SiO2 film on (1-100)-oriented 4H-SiC, Si atom (bonded to 4 C at 1.86 to 1.89 Å; 2.6 Å from the defect's centre; 4.7 Å into the 4H-SiC from the interface) at interstitial H (charge +1; 2.9 Å into the 4H-SiC from the interface) in a stack; hybrid DFT (HSE06) (remark: one small model of the interface); intrinsic-atomic-orbital (IAO) charge of Si (ground state) 1.07 e
SiO2-covered Si(001) (model #3), Si atom (bonded to 1 H at 1.59 Å and 3 Si at 2.33 to 2.34 Å; bonded to the added H; 8.6 Å into the Si from the other interface) at interstitial H (charge +1; 8.3 Å into the Si from the interface) in a stack; hybrid DFT (HSE06) (remark: one small model of the interface); intrinsic-atomic-orbital (IAO) charge of Si (ground state) 0.23 e
monoclinic HfO2(001) on amorphous SiO2, Si atom (bonded to 3 O at 1.60 to 1.64 Å and 1 N at 1.85 Å; bonded to the added N; 1.3 Å into the amorphous SiO2 from the interface) at an O vacancy with added N (charge +3; 0.6 Å into the amorphous SiO2 from the interface) in a stack; hybrid DFT (HSE06) (remark: one small model of the interface; includes a wider rearrangement of the stack; atoms move off their sites; the atoms were relaxed in a higher electronic state); intrinsic-atomic-orbital (IAO) charge of Si (ground state) 1.72 e
SiO2-covered Si3N4, Si atom (bonded to 3 N at 1.79 to 2.07 Å; 3.5 Å from the defect's centre; 6.2 Å into the amorphous Si3N4 from the other interface) at an N vacancy (charge -3; 4.6 Å into the amorphous Si3N4 from the interface) in a stack; hybrid DFT (HSE06) (remark: one small model of the interface; atoms move off their sites); intrinsic-atomic-orbital (IAO) charge of Si (ground state) 0.57 e
Si4O5N2 on Si(001), Si atom (bonded to 3 Si at 2.37 to 2.45 Å; 3.2 Å from the defect's centre; 0.8 Å into the Si from the interface) at an O vacancy with added F (charge -1; 2.1 Å into the amorphous Si4O5N2 from the interface) in a stack; hybrid DFT (HSE06) (remark: one small model of the interface); intrinsic-atomic-orbital (IAO) charge of Si (ground state) -0.32 e